According to r2SCAN meta-GGA, Rb2AgSbBr6 (Fm-3m) has a crystallographic density D_x of 4.199 g cm⁻³, a mean nearest-neighbor separation of 3.022 Å, a unit cell dimension a of 11.16 Å and an avg. NN distance at the Rb site (12 neighbors) of 3.948 Å.

According to DFT (PBE), hexagonal LaYCo6Sn4 (P6/mmm) has a crystallographic density D_x of 8.172 g cm⁻³, a mean nearest-neighbor separation of 2.662 Å, a unit cell dimension a of 5.609 Å, a cell parameter along the c axis of 7.876 Å and an avg. NN distance at the Co site (8 neighbors) of 2.677 Å.